Task: estimate the r2SCAN result for cubic FeRhPtCu (space group F-43m).
Answer: maximum atomic magnetic moment μ_max 3.40 Bohr magnetons, net magnetization 0.97 T, spin polarization ratio at the Fermi energy (absolute value) 22 % and energy of the lowest non-ferromagnetic order relative to the ferromagnetic state 218.9 meV per magnetic atom

Q: What does r2SCAN give for orthorhombic Mn5RhIr2 (space group Cmmm)?
A: The maximum atomic magnetic moment μ_max is 3.71 Bohr magnetons, the net magnetization is 0.45 T, the spin polarization ratio at the Fermi energy (absolute value) is 2 % and the energy of the lowest non-ferromagnetic order relative to the ferromagnetic state is -200 meV per magnetic atom.

Q: What does r²SCAN+rVV10 give for rhombohedral Pb3WO6 (space group R3)?
A: The formation enthalpy is -1.7 eV per atom.

Q: What does r2SCAN give for LaCoIn5 (space group P4/mmm)?
A: The formation enthalpy is -0.3 eV per atom.

Q: What does PBE give for tetragonal Ta5MoB4 (space group P4/m)?
A: The cell volume per atom is 12 Å³ per atom.

Task: estimate the r²SCAN+rVV10 result for monoclinic NbVO3(OH) (space group Cc).
Answer: calculated band-gap energy 0.1 eV

Task: estimate the r2SCAN result for tetragonal CsAgBr3 (space group I4/mmm).
Answer: calculated density 4.92 g/cm³, energy relative to competing phases -31 meV/atom, cohesive energy 2.61 eV per atom and N(E_F) 0.18 per eV per atom

Q: What does r²SCAN+U+rVV10 give for tetragonal Co2VO4 (space group I41/amd)?
A: The calculated density is 5.31 g/cm³ and the energy relative to competing phases is 45 meV/atom.

Q: What does PBE give for HgTe (space group F-43m)?
A: The formation enthalpy is -0.2 eV per atom.
When it is measured, the formation enthalpy is -7.6 kcal/mol, or -0.165 eV/atom (298 K).

Q: What does r²SCAN+D4 give for triclinic As2OI4 (space group P-1)?
A: The magnetic moment per atom is 0.0 μB per atom.

Q: What does PBE give for half-Heusler HfRhBi?
A: The calculated density is 12.28 g/cm³ and the cohesive energy is 5.51 eV per atom.

Q: What does r²SCAN+rVV10 give for SbO2F (space group C2/m)?
A: The shear modulus G is 50.2 GPa and the modulus of elasticity in tension is 123 GPa.

Task: estimate the r²SCAN+rVV10 result for double perovskite Cs2AgInBr6.
Answer: calculated density 4.88 g/cm³, energy relative to competing phases -3 meV/atom and cohesive energy 3.00 eV per atom

Q: What does r2SCAN give for trigonal Ba3CaSe4 (space group P-3m1)?
A: The formation enthalpy is -2.3 eV per atom.

Task: estimate the r²SCAN+U result for tetragonal Mn2VO6 (space group P-421m).
Answer: magnetic moment per atom 0.0 μB per atom

Q: What does r2SCAN give for tetragonal Ce5Pa (space group I41/amd)?
A: The compression modulus is 53 GPa.

Q: What does r²SCAN+U give for MgNiPt2O6 (space group Cmmm)?
A: The cell volume per atom is 11 Å³ per atom.

Task: estimate the r2SCAN result for trigonal BaMg2N2 (space group P-3m1).
Answer: shear modulus G 63 GPa and modulus of elasticity in tension 154 GPa

Task: estimate the r2SCAN result for cubic CaMgNiH4 (space group P213).
Answer: calculated density 2.81 g/cm³, energy relative to competing phases -26 meV/atom and cohesive energy 3.02 eV per atom

Q: What does r2SCAN give for ThMnNi4 (space group P-6m2)?
A: The calculated density is 10.04 g/cm³, the cohesive energy is 4.94 eV per atom and the N(E_F) is 0.669 per eV per atom.

Task: estimate the r²SCAN+rVV10 result for tetragonal YCuOSe (space group P4mm).
Answer: formation enthalpy -2.2 eV per atom

Q: What does PBE give for orthorhombic Cs2NaVS4 (space group Fddd)?
A: The calculated density is 2.73 g/cm³, the energy relative to competing phases is 6 meV/atom and the cohesive energy is 3.69 eV per atom.

Task: estimate the r²SCAN with independent particles and G0W0's gap result for monoclinic KGeCl3 (space group P21/m) (gap: G0W0, wavelength: 589, thickness: 500).
Answer: polarization anisotropy of the absorption onset 0.16 eV, linear absorption coefficient at a wavelength of 589 nm 0.00 per μm, ion-clamped dielectric constant within the independent-particle approximation (IPA) 2.90 and Abbe value 38.4

Q: What does r2SCAN give for monoclinic BiGaO3 (space group Cm)?
A: The calculated density is 8.33 g/cm³, the energy relative to competing phases is 28 meV/atom and the cohesive energy is 4.40 eV per atom.

Q: What does r²SCAN+D4 give for monoclinic C3H6PN (space group P21/m)?
A: The formation enthalpy is 0.0 eV per atom.

Q: What does r2SCAN give for monoclinic Li3Mn2OsO6 (space group C2/m) (remark: the magnetic order is undecided)?
A: The maximum atomic magnetic moment μ_max is 3.98 Bohr magnetons, the net magnetization is 0.71 T, the spin polarization ratio at the Fermi energy (absolute value) is 100 % and the energy of the lowest non-ferromagnetic order relative to the ferromagnetic state is -145 meV per magnetic atom.

Task: estimate the r2SCAN result for cubic Co6NiRhH2 (space group Fm-3m).
Answer: maximum atomic magnetic moment μ_max 1.72 Bohr magnetons, net magnetization 1.49 T, spin polarization ratio at the Fermi energy (absolute value) 71 % and energy of the lowest non-ferromagnetic order relative to the ferromagnetic state 76 meV per magnetic atom

Task: estimate the r²SCAN+rVV10 result for rhombohedral LiSmS2 (space group R-3m).
Answer: cell volume per atom 21 Å³ per atom

Task: estimate the r²SCAN+rVV10 result for orthorhombic Cs2K7Br9 (space group Amm2).
Answer: cell volume per atom 41 Å³ per atom

Q: What does r2SCAN give for hexagonal ScCo4Pd (space group P63mc)?
A: The cell volume per atom is 13 Å³ per atom.

Task: estimate the HSE06 result for rhombohedral BaSiF6 (space group R-3).
Answer: calculated minimum direct energy gap 10.51 eV

Q: What does PBE give for orthorhombic CaNiGe (space group Pnma)?
A: The magnetic moment per atom is 0.0 μB per atom.